Relaxed structures from a DFT study of interstitial O near the interface of amorphous Al2O3 on β-Ga2O3(-201)

They can include metastable forms and reference structures, such as a clean host or a free molecule. Learned potentials proposed many of the starting structures, and made any amorphous part.

A periodic cell (Al48Ga60O163, charge -1, net moment 1 μB), relaxed in r2SCAN:
271
Lattice="10.5862 0 0 0.3246 10.5813 0 0 0 25.3893" pbc="T T T"
Al 0.478 9.887 0.039
Ga 5.956 8.665 0.122
Ga 3.664 6.633 0.196
Ga 9.88 2.237 0.357
Ga 1.684 4.229 0.403
Ga 7.839 0.116 0.496
O 3.367 4.837 0.841
O 5.436 6.923 0.79
O 0.982 2.673 1.098
O 0.387 5.501 1.085
O 7.585 9.052 1.067
O 4.749 9.927 1.127
O 9.601 0.448 1.215
O 3.864 1.888 1.247
O 6.193 3.992 1.182
O 8.376 6.112 1.177
O 6.636 1.404 1.31
O 2.611 7.664 1.292
O 10.491 8.466 1.331
O 1.851 10.401 1.322
O 8.81 3.357 1.439
Ga 6.448 5.869 2.023
Ga 4.33 3.748 2.096
Ga 2.076 1.59 2.228
Ga 1.04 7.156 2.243
Ga 8.69 7.996 2.195
Ga 3.212 9.251 2.172
Ga 5.061 0.774 2.429
Ga 7.264 2.884 2.507
Ga 9.383 4.924 2.483
Ga 10.849 10.09 2.643
O 4.938 5.295 3.143
O 2.768 3.188 3.187
O 7.118 7.338 3.173
O 3.314 0.375 3.309
O 5.495 2.516 3.35
O 9.892 6.699 3.268
O 7.666 4.626 3.37
O 2.071 6.018 3.441
O 4.288 8.175 3.43
O 1.496 8.817 3.419
O 0.636 1.062 3.498
O 9.259 9.426 3.469
O 6.453 10.242 3.527
O 8.326 1.749 3.618
O 10.523 3.917 3.585
Ga 3.783 6.484 3.962
Ga 5.988 8.52 4.023
Ga 1.663 4.342 4.076
Ga 7.795 0.082 4.166
Ga 10.014 2.249 4.153
Ga 9.757 6.896 5.135
Ga 3.195 0.538 5.159
Ga 5.377 2.661 5.203
Ga 7.562 4.782 5.214
Ga 1.388 8.967 5.256
O 4.897 0.971 5.726
O 9.268 5.222 5.733
O 0.852 7.292 5.747
O 7.077 3.095 5.756
O 3.073 9.448 5.758
O 4.228 3.862 5.944
O 1.499 4.502 5.94
O 6.415 5.982 5.948
O 3.671 6.619 5.869
O 5.869 8.72 5.904
O 7.693 0.27 6.003
O 2.067 1.737 5.965
O 9.877 2.403 5.999
O 8.614 8.073 5.953
O 10.799 10.185 5.981
Ga 4.86 5.402 6.95
Ga 4.11 8.369 6.942
Ga 0.51 1.155 6.991
Ga 8.116 2.045 7.013
Ga 2.686 3.273 6.981
Ga 10.299 4.162 6.985
Ga 1.91 6.251 6.956
Ga 7.061 7.508 6.967
Ga 9.241 9.608 6.995
Ga 6.264 10.5 6.977
O 9.328 0.8 8.005
O 6.557 1.464 8.005
O 0.928 2.925 7.993
O 8.741 3.592 8.012
O 3.118 5.049 7.986
O 0.36 5.679 8.006
O 5.29 7.147 7.977
O 2.538 7.799 7.955
O 7.471 9.251 7.993
O 4.727 9.908 7.981
O 1.558 0.085 8.208
O 3.739 2.211 8.2
O 5.908 4.341 8.204
O 8.1 6.444 8.212
O 10.288 8.544 8.213
Ga 3.254 0.528 8.76
Ga 5.418 2.669 8.789
Ga 7.59 4.783 8.806
Ga 9.792 6.872 8.792
Ga 1.398 8.984 8.774
Ga 5.186 7.303 9.846
Ga 9.208 0.96 9.864
Ga 0.799 3.095 9.852
Ga 2.992 5.207 9.856
Ga 7.362 9.413 9.857
O 0.324 1.403 10.39
O 2.506 3.518 10.382
O 4.689 5.633 10.42
O 6.881 7.73 10.412
O 9.058 9.851 10.402
O 5.873 0.046 10.589
O 3.137 0.685 10.611
O 8.045 2.169 10.611
O 5.31 2.821 10.643
O 10.221 4.295 10.61
O 1.837 6.405 10.64
O 4.019 8.498 10.599
O 1.273 9.143 10.624
O 7.483 4.942 10.665
O 9.682 7.046 10.651
Ga 1.372 0.334 11.621
Ga 6.497 1.58 11.642
Ga 3.551 2.467 11.644
Ga 4.66 10.037 11.62
Ga 8.676 3.71 11.655
Ga 5.717 4.584 11.705
Ga 0.269 5.828 11.671
Ga 7.905 6.69 11.708
Ga 2.469 7.935 11.659
Ga 10.102 8.792 11.664
O 2.001 1.874 12.604
O 4.14 4.018 12.64
O 10.723 10.344 12.61
O 4.749 1.227 12.689
O 6.945 3.356 12.728
O 6.337 6.128 12.689
O 8.544 8.233 12.66
O 2.901 9.67 12.657
O 7.541 0.491 12.807
O 9.729 2.623 12.803
O 1.317 4.739 12.807
O 9.14 5.483 12.751
O 0.71 7.612 12.78
O 5.706 8.965 12.817
O 3.485 6.907 12.922
Ga 9.235 0.947 13.352
Ga 0.834 3.066 13.356
Ga 2.978 5.214 13.432
Ga 7.384 9.409 13.427
Ga 5.177 7.329 13.466
Al 2.824 9.813 14.433
Al 4.694 1.288 14.497
Al 6.912 3.452 14.541
Al 9.172 5.585 14.58
Al 0.597 7.741 14.611
O 4.483 10.23 14.924
O 6.32 1.818 14.959
O 8.582 3.958 15.013
O 1.334 0.361 15.08
O 0.223 6.067 15.078
O 9.09 1.013 15.17
O 0.771 3.018 15.174
O 5.699 4.62 15.2
O 2.9 5.148 15.228
O 2.189 8.34 15.179
O 3.563 2.425 15.289
O 8.046 6.76 15.303
O 5.357 7.447 15.3
O 7.293 9.549 15.26
O 10.03 8.838 15.442
Al 1.907 1.816 15.93
Al 6.472 6.167 15.944
Al 7.336 0.757 16.115
Al 4.099 4.004 16.084
Al 9.656 2.854 16.172
Al 5.585 9.123 16.164
Al 10.546 10.455 16.22
Al 1.385 5.265 16.43
Al 8.495 8.353 16.445
O 5.677 0.194 17.047
O 7.961 2.362 16.958
Al 2.325 8.469 17.012
O 0.087 1.509 17.052
O 10.469 4.309 17.119
O 1.496 6.905 17.333
O 6.754 8.103 17.321
O 3.982 9.129 17.258
O 8.716 10.273 17.271
O 2.738 4.322 17.383
O 6.971 5.296 17.381
O 2.689 1.165 17.464
O 1.129 9.711 17.469
O 5.125 3.544 17.653
O 9.327 7.23 17.711
Al 4.121 0.216 17.893
Al 7.004 3.425 18.063
Al 1.137 0.823 18.326
Al 8.307 5.897 18.347
Al 3.819 4.084 18.732
Al 0.333 7.389 18.727
Al 7.74 0.468 18.871
Al 10.322 3.998 18.883
O 8.522 4.206 18.904
O 1.281 2.841 18.951
O 6.636 1.905 19.141
Al 6.621 8.185 19.105
O 10.703 5.713 19.535
O 2.115 7.944 19.616
O 4.379 0.422 19.658
O 4.178 5.533 19.685
O 7.514 6.739 19.705
O 4.924 8.277 19.718
O 7.505 9.555 19.734
O 1.071 0.286 19.95
O 10.31 8.59 19.921
O 9.031 0.633 20.004
O 3.599 2.923 20.062
Al 3.583 7.14 20.134
Al 5.255 2.072 20.299
O 10.496 3.031 20.418
Al 1.884 2.974 20.682
Al 1.235 9.205 20.762
Al 4.42 9.676 20.762
Al 9.037 9.535 20.891
Al 10.392 1.268 21.014
O 5.89 3.709 21.025
Al 5.031 5.262 21.35
Al 0.319 5.673 21.291
Al 7.989 6.429 21.387
O 1.725 4.584 21.602
O 2.895 9.43 21.729
O 4.066 6.831 21.822
O 1.552 1.799 21.942
O 9.212 5.168 21.87
O 8.652 7.962 21.917
O 5.453 1.451 21.99
O 0.882 7.164 21.998
O 10.587 10.193 21.961
O 6.4 6.23 22.068
O 5.502 9.291 22.097
O 9.386 2.107 22.396
O 8.124 10.396 22.42
Al 6.134 0.021 22.777
Al 5.622 3.115 22.792
O 4.316 4.391 22.801
Al 5.467 7.61 22.825
Al 8.865 3.695 22.94
Al 2.647 4.701 23.123
Al 9.229 0.554 23.299
Al 3.08 9.369 23.524
O 7.184 3.685 23.57
Al 1.719 1.683 23.652
Al 0.956 7.298 23.706
Al 8.607 8.28 23.654
O 6.902 7.941 23.997
O 3.029 0.486 24.097
O 2.057 3.365 24.141
O 2.174 6.055 24.225
O 4.243 8.12 24.19
O 1.514 8.885 24.249
O 9.84 7.015 24.252
O 0.239 0.979 24.394
O 5.256 2.375 24.431
O 9.756 4.106 24.447
O 9.42 9.669 24.467
O 6.148 10.455 24.525
O 8.23 1.613 24.747
Al 4.449 0.934 25.15
Al 6.797 2.833 25.184
Al 9.569 5.638 25.305

A periodic cell (Al48Ga60O163, charge -1, net moment 1 μB), relaxed in r2SCAN:
271
Lattice="10.5862 0 0 0.3246 10.5813 0 0 0 25.3893" pbc="T T T"
Al 0.471 9.969 0.033
Ga 5.978 8.707 0.118
Ga 3.689 6.683 0.216
Ga 9.885 2.285 0.35
Ga 7.836 0.168 0.415
Ga 1.698 4.26 0.458
O 3.387 4.879 0.836
O 5.459 6.961 0.785
O 7.609 9.103 1.044
O 0.99 2.698 1.102
O 0.409 5.545 1.081
O 4.774 9.972 1.109
O 9.601 0.491 1.186
O 3.891 1.934 1.245
O 6.218 4.039 1.165
O 8.397 6.156 1.169
O 6.654 1.448 1.276
O 2.62 7.71 1.293
O 10.496 8.511 1.318
O 1.858 10.45 1.324
O 8.824 3.403 1.428
Ga 6.462 5.9 2.023
Ga 4.348 3.776 2.094
Ga 2.084 1.616 2.237
Ga 8.696 8.042 2.184
Ga 3.225 9.292 2.17
Ga 1.048 7.202 2.253
Ga 5.081 0.803 2.421
Ga 7.277 2.909 2.486
Ga 9.387 4.962 2.485
Ga 10.848 10.125 2.635
O 4.949 5.322 3.134
O 2.773 3.222 3.173
O 7.128 7.372 3.156
O 3.324 0.397 3.301
O 5.511 2.538 3.342
O 9.901 6.727 3.267
O 7.673 4.649 3.368
O 2.082 6.039 3.431
O 4.296 8.196 3.42
O 1.494 8.843 3.414
O 0.636 1.089 3.495
O 9.264 9.457 3.459
O 6.46 10.262 3.517
O 8.332 1.772 3.604
O 10.531 3.941 3.577
Ga 3.792 6.505 3.965
Ga 5.995 8.541 4.023
Ga 1.669 4.367 4.081
Ga 7.8 0.108 4.162
Ga 10.015 2.276 4.154
Ga 9.756 6.882 5.14
Ga 3.194 0.522 5.161
Ga 5.38 2.648 5.204
Ga 7.564 4.767 5.219
Ga 1.381 8.955 5.257
O 4.898 0.955 5.716
O 9.272 5.204 5.731
O 0.857 7.273 5.738
O 3.072 9.428 5.746
O 7.08 3.077 5.753
O 4.225 3.842 5.944
O 1.501 4.487 5.943
O 6.408 5.958 5.949
O 3.673 6.602 5.869
O 8.602 8.051 5.947
O 5.864 8.701 5.902
O 7.685 0.255 6
O 2.064 1.717 5.969
O 9.872 2.392 6
O 10.784 10.167 5.973
Ga 4.102 8.342 6.944
Ga 0.497 1.134 6.988
Ga 8.105 2.024 7.025
Ga 2.684 3.25 6.988
Ga 10.29 4.139 6.997
Ga 4.859 5.374 6.959
Ga 1.903 6.227 6.965
Ga 7.054 7.479 6.972
Ga 9.228 9.584 6.993
Ga 6.255 10.476 6.978
O 2.527 7.775 7.949
O 9.311 0.77 8.005
O 6.545 1.437 8.005
O 0.918 2.895 7.997
O 8.732 3.567 8.018
O 3.114 5.018 7.996
O 0.352 5.654 8.005
O 5.28 7.11 7.983
O 7.455 9.216 7.99
O 4.712 9.884 7.968
O 1.537 0.047 8.188
O 3.736 2.183 8.203
O 5.902 4.304 8.217
O 8.086 6.401 8.218
O 10.273 8.5 8.195
Ga 3.229 0.498 8.74
Ga 5.414 2.632 8.816
Ga 7.58 4.743 8.839
Ga 9.777 6.835 8.8
Ga 1.376 8.951 8.765
Ga 9.175 0.899 9.873
Ga 0.771 3.033 9.863
Ga 2.995 5.134 9.875
Ga 5.178 7.215 9.86
Ga 7.341 9.347 9.861
O 0.299 1.334 10.384
O 2.485 3.447 10.385
O 6.869 7.659 10.42
O 9.05 9.772 10.375
O 4.687 5.551 10.456
O 3.085 0.61 10.584
O 8.023 2.113 10.62
O 10.199 4.223 10.633
O 3.999 8.412 10.591
O 1.241 9.065 10.613
O 6.181 10.567 10.584
O 5.3 2.759 10.672
O 7.467 4.87 10.701
O 1.821 6.318 10.651
O 9.664 6.965 10.657
Ga 1.338 0.263 11.613
Ga 3.513 2.394 11.638
Ga 2.444 7.852 11.645
Ga 4.627 9.969 11.583
Ga 6.485 1.517 11.684
Ga 8.653 3.629 11.707
Ga 0.254 5.741 11.69
Ga 7.888 6.601 11.723
Ga 10.073 8.719 11.657
Ga 5.715 4.482 11.79
O 4.648 1.111 12.629
O 1.974 1.792 12.621
O 2.85 9.577 12.627
O 10.705 10.262 12.619
O 7.592 0.368 12.729
O 4.106 3.928 12.666
O 6.319 6.055 12.721
O 8.526 8.143 12.659
O 9.743 2.545 12.82
O 6.959 3.241 12.808
O 9.123 5.384 12.779
O 0.669 7.517 12.771
O 5.678 8.896 12.797
O 1.304 4.662 12.853
O 3.452 6.83 12.937
Ga 9.233 0.881 13.38
Ga 0.831 2.986 13.413
Ga 7.361 9.336 13.389
Ga 2.968 5.135 13.478
Ga 5.146 7.269 13.452
Al 4.556 1.123 14.43
Al 2.736 9.687 14.394
Al 9.157 5.443 14.607
Al 0.518 7.638 14.586
O 6.232 1.458 14.671
Al 6.942 3.153 14.75
O 4.39 10.06 14.89
O 1.286 0.239 15.088
O 8.64 3.828 15.122
O 0.194 5.974 15.113
O 2.122 8.209 15.141
O 9.058 1.021 15.198
O 0.799 2.94 15.242
O 5.674 4.418 15.187
O 7.249 9.401 15.233
O 2.91 5.049 15.284
O 8.01 6.637 15.282
O 5.331 7.3 15.302
O 3.532 2.269 15.355
O 9.95 8.765 15.389
Al 6.431 5.956 15.83
Al 7.122 0.578 16.047
Al 1.868 1.667 16.008
Al 4.069 3.865 16.126
Al 5.509 8.974 16.156
Al 10.424 10.384 16.192
Al 9.781 2.797 16.307
Al 8.421 8.24 16.368
O 7.044 2.394 16.521
Al 1.38 5.173 16.473
Al 2.308 8.306 16.942
O 5.568 0.05 16.994
O 0.234 1.356 17.078
O 10.53 4.257 17.226
O 8.685 10.331 17.205
O 6.96 5.255 17.347
O 6.754 8.104 17.343
O 3.923 8.989 17.252
O 2.625 4.172 17.441
O 1.502 6.794 17.363
O 2.641 0.982 17.536
O 1.005 9.445 17.45
O 8.67 2.42 17.742
O 5.054 3.619 17.713
O 9.294 7.238 17.695
Al 4.094 0.086 17.93
Al 6.993 3.438 18.047
Al 1.117 0.397 18.281
Al 8.127 6.058 18.372
Al 3.773 4.185 18.742
Al 0.315 7.45 18.69
Al 7.939 0.756 18.769
Al 10.127 4.155 18.938
Al 6.649 8.424 19.1
O 6.621 1.981 19.15
O 8.413 4.49 19.15
O 10.736 5.798 19.574
O 2.116 7.964 19.643
O 4.372 0.494 19.663
O 4.16 5.624 19.681
O 7.44 6.949 19.729
O 4.931 8.44 19.705
O 7.583 9.778 19.666
O 9.2 0.726 19.945
O 0.43 2.942 19.894
O 10.306 8.628 19.926
O 1.198 0.206 19.961
O 3.472 2.999 20.023
Al 3.633 7.253 20.108
Al 5.218 2.121 20.256
Al 1.922 3.135 20.822
Al 9.056 9.671 20.835
Al 4.42 9.786 20.817
Al 10.572 1.322 20.921
Al 1.236 9.138 20.861
O 5.801 3.765 20.988
Al 5.034 5.352 21.343
Al 0.339 5.874 21.309
Al 7.996 6.537 21.364
O 1.668 4.709 21.703
O 4.118 6.934 21.799
O 2.928 9.481 21.791
O 9.26 5.3 21.874
O 8.649 8.078 21.913
O 10.634 10.279 21.946
O 5.401 1.517 21.97
O 1.589 1.874 21.961
O 0.92 7.377 22.016
O 6.429 6.27 22.081
O 5.562 9.365 22.093
O 7.836 0.01 22.333
O 9.518 2.253 22.268
Al 6.176 0.121 22.745
Al 5.612 3.181 22.758
O 4.305 4.475 22.797
Al 5.51 7.685 22.819
Al 8.907 3.785 22.901
Al 9.284 0.677 23.212
Al 2.657 4.792 23.189
O 7.206 3.735 23.497
Al 3.12 9.444 23.571
Al 1.749 1.752 23.682
Al 0.992 7.409 23.745
Al 8.641 8.328 23.657
O 6.936 7.997 23.998
O 3.066 0.567 24.116
O 2.072 3.436 24.17
O 2.208 6.169 24.233
O 4.29 8.195 24.201
O 9.88 7.079 24.251
O 1.545 8.984 24.285
O 0.253 1.059 24.375
O 5.28 2.455 24.411
O 9.76 4.175 24.431
O 9.425 9.758 24.412
O 6.215 10.536 24.507
O 8.266 1.703 24.697
Al 4.505 1.007 25.148
Al 6.833 2.914 25.141
Al 9.596 5.694 25.302

A periodic cell (Al48Ga60O163, charge -2), relaxed in r2SCAN:
271
Lattice="10.5862 0 0 0.3246 10.5813 0 0 0 25.3893" pbc="T T T"
Ga 5.99 8.686 0.067
Ga 3.709 6.664 0.186
Ga 9.894 2.286 0.314
Ga 7.845 0.132 0.382
Ga 1.711 4.225 0.471
O 5.479 6.937 0.763
O 3.394 4.861 0.851
O 7.607 9.081 1.035
O 0.99 2.673 1.123
O 0.426 5.524 1.09
O 4.786 9.944 1.104
O 9.611 0.46 1.16
O 3.898 1.91 1.246
O 6.227 4.018 1.181
O 8.413 6.118 1.153
O 6.667 1.415 1.284
O 2.642 7.678 1.291
O 10.502 8.485 1.311
O 1.867 10.428 1.319
O 8.821 3.352 1.453
Ga 6.466 5.873 2.005
Ga 4.358 3.749 2.088
Ga 3.238 9.267 2.146
Ga 2.091 1.585 2.229
Ga 1.057 7.173 2.232
Ga 8.704 8.014 2.155
Ga 5.094 0.767 2.401
Ga 7.28 2.873 2.495
Ga 9.387 4.928 2.473
Ga 10.853 10.094 2.606
O 4.957 5.299 3.136
O 7.137 7.343 3.143
O 2.782 3.192 3.181
O 3.333 0.369 3.295
O 5.514 2.507 3.342
O 9.901 6.696 3.257
O 7.678 4.622 3.371
O 2.081 6.015 3.433
O 4.299 8.174 3.418
O 1.496 8.813 3.402
O 9.273 9.425 3.45
O 0.64 1.051 3.495
O 6.462 10.236 3.523
O 8.333 1.742 3.622
O 10.53 3.917 3.582
Ga 3.794 6.481 3.949
Ga 6.002 8.51 4.005
Ga 10.022 2.244 4.143
Ga 1.671 4.34 4.07
Ga 7.808 0.071 4.153
Ga 3.192 0.498 5.147
Ga 9.751 6.859 5.121
Ga 5.378 2.622 5.195
Ga 7.564 4.743 5.213
Ga 1.376 8.931 5.237
O 4.893 0.934 5.718
O 9.268 5.185 5.734
O 0.847 7.253 5.734
O 3.064 9.408 5.742
O 7.075 3.056 5.757
O 4.224 3.815 5.942
O 1.497 4.462 5.936
O 6.407 5.934 5.944
O 3.669 6.578 5.858
O 8.6 8.027 5.94
O 5.861 8.677 5.891
O 7.685 0.227 5.995
O 2.062 1.691 5.964
O 9.874 2.365 5.996
O 10.786 10.139 5.979
Ga 4.853 5.353 6.947
Ga 1.897 6.203 6.948
Ga 4.097 8.319 6.928
Ga 0.499 1.108 6.985
Ga 8.105 1.996 7.012
Ga 2.68 3.225 6.98
Ga 10.288 4.113 6.988
Ga 7.05 7.457 6.962
Ga 9.226 9.557 6.987
Ga 6.252 10.45 6.967
O 2.523 7.749 7.936
O 9.309 0.745 7.999
O 6.545 1.411 8.001
O 0.916 2.873 7.995
O 8.73 3.54 8.013
O 3.107 4.993 7.981
O 0.35 5.627 8.001
O 5.272 7.09 7.971
O 7.448 9.191 7.982
O 4.708 9.86 7.961
O 1.54 0.028 8.195
O 3.73 2.155 8.197
O 5.899 4.284 8.206
O 8.083 6.379 8.207
O 10.266 8.476 8.198
Ga 3.235 0.472 8.753
Ga 5.407 2.612 8.795
Ga 7.578 4.722 8.823
Ga 9.774 6.807 8.796
Ga 1.376 8.925 8.754
Ga 5.156 7.21 9.848
Ga 9.166 0.874 9.863
Ga 0.767 3.015 9.863
Ga 2.973 5.113 9.855
Ga 7.316 9.321 9.851
O 0.285 1.32 10.377
O 2.483 3.425 10.377
O 4.668 5.536 10.422
O 6.852 7.632 10.404
O 9.021 9.754 10.369
O 3.087 0.61 10.602
O 8.015 2.086 10.62
O 10.183 4.199 10.629
O 1.798 6.293 10.626
O 3.967 8.408 10.561
O 1.229 9.044 10.598
O 6.138 10.537 10.561
O 5.291 2.743 10.652
O 7.461 4.849 10.685
O 9.642 6.931 10.655
Ga 1.319 0.255 11.612
Ga 6.449 1.484 11.634
Ga 2.427 7.832 11.627
Ga 10.057 8.688 11.639
Ga 4.602 9.942 11.602
Ga 3.495 2.376 11.662
Ga 8.652 3.608 11.698
Ga 5.692 4.481 11.732
Ga 0.24 5.716 11.695
Ga 7.87 6.575 11.727
O 1.938 1.791 12.62
O 8.499 8.13 12.637
O 2.838 9.577 12.615
O 10.674 10.242 12.569
O 7.494 0.365 12.73
O 4.688 1.126 12.672
O 4.112 3.914 12.652
O 6.295 6.028 12.693
O 0.667 7.48 12.731
O 6.941 3.257 12.772
O 1.287 4.608 12.817
O 9.095 5.346 12.813
O 5.637 8.838 12.772
O 9.694 2.52 12.859
O 3.44 6.798 12.89
Ga 9.176 0.828 13.343
Ga 2.939 5.11 13.437
Ga 7.315 9.303 13.372
Ga 0.786 2.96 13.471
Ga 5.123 7.213 13.477
Al 2.735 9.738 14.386
Al 4.62 1.172 14.489
Al 6.92 3.271 14.601
Al 0.547 7.587 14.552
Al 9.15 5.415 14.668
O 6.256 1.647 14.92
O 4.398 10.11 14.873
O 1.26 0.282 15.057
O 8.916 0.731 15.105
O 0.217 5.929 15.075
O 2.129 8.234 15.086
O 8.562 3.791 15.245
O 2.934 5.056 15.229
O 7.13 9.383 15.185
O 3.512 2.292 15.337
O 0.768 2.992 15.291
O 5.726 4.462 15.262
O 5.284 7.273 15.309
O 9.972 8.651 15.332
O 8.012 6.594 15.356
Al 7.23 0.435 16.038
Al 1.82 1.7 15.976
Al 6.44 6.03 16.022
Al 4.089 3.871 16.109
Al 5.466 8.968 16.131
Al 10.346 10.304 16.16
Al 8.502 8.215 16.442
Al 1.476 5.229 16.483
Al 9.74 3.028 16.647
Al 2.258 8.369 16.896
O 10.593 1.401 17.085
O 8.735 9.961 17.132
O 5.866 10.523 17.079
O 7.52 1.736 17.155
O 3.858 9.023 17.191
O 0.152 4.39 17.321
O 1.511 6.855 17.324
O 6.701 7.973 17.286
O 2.795 4.295 17.411
O 0.983 9.515 17.381
O 2.535 1.026 17.517
O 6.932 5.193 17.522
O 5.102 3.438 17.664
O 9.295 7.178 17.767
Al 4.007 0.101 17.934
Al 6.959 3.252 18.02
O 8.777 3.398 18.15
Al 0.976 0.458 18.255
Al 7.985 6.204 18.497
Al 7.75 0.749 18.742
Al 3.889 4.183 18.735
Al 0.361 7.389 18.738
Al 10.044 4.313 19.035
Al 6.502 8.528 19.01
O 6.612 2.044 19.368
O 4.24 5.649 19.645
O 0.444 5.801 19.638
O 2.12 8.004 19.627
O 4.804 8.563 19.613
O 7.499 9.819 19.611
O 4.303 0.562 19.669
O 7.155 7.122 19.741
O 9.153 0.725 19.811
O 8.622 5.235 19.811
O 1.163 0.248 19.927
O 0.38 3.004 19.943
O 10.316 8.639 19.881
O 3.464 3.046 20.018
Al 3.639 7.268 20.057
Al 5.154 2.147 20.336
Al 9.027 9.643 20.748
Al 10.499 1.364 20.848
Al 1.9 3.168 20.814
Al 1.226 9.17 20.835
Al 4.363 9.833 20.807
O 5.758 3.781 21.047
Al 8.071 6.386 21.169
Al 5.081 5.396 21.352
Al 0.415 5.872 21.377
O 4.192 6.984 21.737
O 1.749 4.708 21.76
O 8.677 8.002 21.806
O 2.898 9.522 21.794
O 1.598 1.887 21.946
O 10.601 10.298 21.879
O 5.362 1.538 22.035
O 0.973 7.415 22.031
O 9.438 5.31 22.125
O 6.519 6.232 22.068
O 5.545 9.383 22.051
O 9.491 2.232 22.258
O 8.146 10.551 22.288
Al 6.169 0.119 22.724
Al 5.601 7.681 22.743
Al 5.634 3.228 22.803
Al 8.966 3.778 22.945
O 4.376 4.568 22.89
Al 9.278 0.642 23.164
Al 2.708 4.765 23.234
O 7.251 3.734 23.54
Al 8.68 8.278 23.543
Al 3.149 9.431 23.558
Al 1.762 1.732 23.652
Al 1.023 7.408 23.753
O 6.974 8.017 23.951
O 3.081 0.556 24.113
O 2.114 3.4 24.196
O 4.332 8.184 24.176
O 2.232 6.161 24.251
O 9.916 7.07 24.264
O 1.58 8.979 24.297
O 0.263 1.044 24.354
O 5.295 2.473 24.445
O 9.44 9.721 24.36
O 9.806 4.075 24.526
O 6.22 10.533 24.495
O 8.264 1.666 24.688
Al 4.516 1.011 25.13
Al 6.863 2.896 25.155
Al 9.627 5.67 25.287
Al 0.475 9.966 25.387
